Calculated properties

NO7Ta2 (space group Pm, No. 6) was studied in r2SCAN+rVV10, where its net moment equals 0.00 μB per atom.
O7SrW2 (space group Cmc21, No. 36) was studied in DFT (r2SCAN), where its net moment equals 0.00 μB per atom.
YCo2 (space group I41/amd) was studied in DFT (r2SCAN), where its net moment equals 0.74 μB per atom. Experiment gives YCo2 (amorphous) a saturation moment per atom of 1.07 μB (approximate, moment per Co atom).
CsFeO2 (space group I-42d, No. 122) was studied in DFT (r2SCAN), where its net moment equals 0.00 μB per atom.
CoMn2Zn (space group P42/mnm, No. 136) was studied in DFT (r2SCAN), where its net moment equals 0.00 μB per atom.
Within DFT (r2SCAN), La3SbSe4Sr (space group C2/c, No. 15) is found to have a net moment of 0.00 μB per atom.
Within r2SCAN+rVV10, Au2MoPd2Te5 (space group P-3, No. 147) is found to have a net moment of 0.00 μB per atom.
MoO2Sc (space group P-1, No. 2) was studied in DFT (r2SCAN), where its net moment equals 0.00 μB per atom.
Pt3Sc2Si2 (space group Pbam, No. 55) was studied in revTPSS, where its net moment equals 0.00 μB per atom.
FeNZr2 (space group P63/mmc, No. 194) was studied in DFT (PBEsol), where its net moment equals 0.21 μB per atom.
Within DFT (r2SCAN), TiO2 (titanium dioxide) (space group Pnma, No. 62) is found to have a net moment of 0.00 μB per atom.
In2HfO5 (space group P-3m1) was studied in DFT (r2SCAN), where its net moment equals 0.00 μB per atom.
antiperovskite Mn3NiN (space group Pm-3m) was studied in DFT (r2SCAN), where its net moment equals 0.00 μB per atom.
Within DFT (r2SCAN), C2Mo2Ta (space group P63/mmc, No. 194) is found to have a net moment of 0.00 μB per atom.
O5Ru2Zn (space group Pmn21, No. 31) was studied in DFT (r2SCAN), where its net moment equals 0.00 μB per atom.
Within DFT (r2SCAN), Ba4CoS5 (space group P21/m, No. 11) is found to have a net moment of 0.00 μB per atom.